DFT results

Compound	Case	Functional	Remark	Result
an adlayer of CH3 on Rh(211)	1.07 nm² cell	rev-vdW-DF2	the surface itself rearranges; at best metastable in rev-vdW-DF2	coverage-averaged adsorption energy at 14.1/nm², per adsorbate, negative when stable -1.38 eV
AsH₃ at bare θ-TaN(0001) with Ta termination	coverage 1.12 per nm², reacted: split into AsH (on Ta) and 2 × H (on Ta), 2 As-H bonds opened	vdW-DF2	the same calculation in r2SCAN+rVV10 missed its lab check; the surface is metastable, as it has a lower form	energy of reactive adsorption from the gas phase, negative for exothermic adsorption -4.57 eV
surface reaction MoBr₄_ads → MoBr₃_ads + Br_ads on tetragonal MoSi₂(110) terminated by both Mo and Si atoms	-	RPBE//rev-vdW-DF2	-	intrinsic activation energy of the surface step, from the adsorbed reactant 0.43 eV; ETS − E(gas-phase reactant) -2.94 eV
the reaction WO(OH)* → WO* + OH* on W(110)	-	harmonic transition-state theory on optB88-vdW//rev-vdW-DF2	the same calculation in rev-vdW-DF2 missed its lab check on barriers	log10(kf/s⁻¹) at 200 °C 1.2; log10(kf/s⁻¹) at 300 °C 3.2; log10(kf/s⁻¹) at 400 °C 4.7; 300 °C reverse rate constant per site at unit coverages, log10(k/s⁻¹) 10.1